Simulation summary

r2SCAN-L predicts that Hf₂ZrN₂ (space group R3m, #160) has an E_form of -1.6 eV per atom.
DFT (PBEsol) gives Li₄Co₇O₁₆ (space group P2₁, #4) an E_form of -1.2 eV per atom.
OFR2 gives Sc₂Sb₂Se₃Te₃ (space group Imm2, #44) (remark: doubtful: it includes the strain energy of another functional's geometry) an E_form of -0.6 eV per atom.
r2SCAN meta-GGA predicts that Au₅PbGe (space group P4/mmm, #123) has an E_form of 0.1 eV per atom.